compound  symmetry  case  theory  remark  result
tetragonal Ag2ZnGeTe4  I-42m, No. 121  -  PET-OMat-S (machine-learned potential)  without LO-TO splitting  highest-frequency Γ mode without LO–TO splitting 204 1/cm
fluorite-type iron disilicide  -  +1% biaxial strain parallel to (111), zero out-of-plane strain  r²SCAN  -  nearest-neighbor distance averaged over all atoms 2.327 Å; minimum first-shell coordination distance d_min of Fe 2.327 Å; longest Fe bond length in the first coordination shell 2.330 Å
rhombohedral K3MoO3F3  R3, No. 146  -  MVS  -  calculated band gap E_g 4.61 eV
trigonal KInSe2  P-3m1, No. 164  same cell size and shape as KScSe2  r²SCAN  without LO-TO splitting  highest-frequency Γ mode without LO–TO splitting 205 1/cm